Calculated properties

Formula  Functional  Remark  Result
glassy Co0.82Zr0.18  DFT-r2SCAN  a learned potential made the glass  density ρ 8.361 g cm⁻³; average atomic coordination 12.43; bond length (mean) 2.630 Å; formation energy -0.019 eV/atom
SiTiGeOx glass (Si:Ti:Ge = 42:32:26)  r2SCAN+rVV10  a learned potential made the glass  isochoric specific heat capacity from harmonic phonons at 100 K 0.246 J/g·K; isochoric specific heat capacity from harmonic phonons at 150 K 0.375 J/g·K; isochoric specific heat capacity from harmonic phonons at 200 K 0.480 J/g·K; isochoric specific heat capacity from harmonic phonons at 250 K 0.564 J/g·K; isochoric specific heat capacity from harmonic phonons at 300 K 0.632 J/g·K; isochoric specific heat capacity from harmonic phonons at 400 K 0.731 J/g·K
amorphous Ta38Ni26B22W14  DFT-r2SCAN  a learned potential made the glass  isochoric specific heat capacity from harmonic phonons at 100 K 0.119 J/g·K; isochoric specific heat capacity from harmonic phonons at 150 K 0.152 J/g·K; isochoric specific heat capacity from harmonic phonons at 200 K 0.172 J/g·K; isochoric specific heat capacity from harmonic phonons at 250 K 0.184 J/g·K; isochoric specific heat capacity from harmonic phonons at 300 K 0.193 J/g·K; isochoric specific heat capacity from harmonic phonons at 400 K 0.204 J/g·K
Ta0.62Zr0.27Si0.06Ba0.05Ox glass  r2SCAN+rVV10  a learned potential made the glass  optical dielectric constant 4.09; εs 18.0